Crystal  Space group  Case  Method  Remark  Substitution energy [eV]
beta-Sn3N4  P63/m, #176  sulfur substitutional on nitrogen (site 2 of 2), 1 in 16  SevenNet-0 (machine-learned potential)  -  -0.40
HfTiSi3Ge  Cm  Mo substituting for Ti (site 1 of 2), 1 in 4  optB88-vdW  doubtful: it includes the strain energy of another functional's geometry  1.61
GaAlAs2  P3m1, #156  mercury substitutional on aluminum, under -0.8% of biaxial strain in the (0001) plane, 1 in 9  PBEsol  -  1.77
Au3TaS2Te2  Cmm2, #35  molybdenum substitutional on tantalum, under -0.8% of biaxial strain in the (010) plane (on the ordered crystal's own axes), 1 in 4  LDA  doubtful  1.98
In2NAs  R3m, #160  mercury substitutional on indium (3-fold site), 1 in 14  MACE-MPA-0 (machine-learned potential)  -  1.31
MgZn2Te3  Imm2, #44  indium substitutional on zinc, 1 in 10  WC  doubtful: it includes the strain energy of another functional's geometry  0.82
YAl2Ge2  P-3m1  Bi substituting for Ge, 1 in 12  PET-OMAD-S (machine-learned potential)  -  1.37
InAl2As3  P3m1, #156  lead substitutional on aluminum (site 1 of 2), under -1% of biaxial strain in the (0001) plane ({111} on the underlying cubic axes), 1 in 8  LAK  doubtful: it includes the strain energy of another functional's geometry  2.26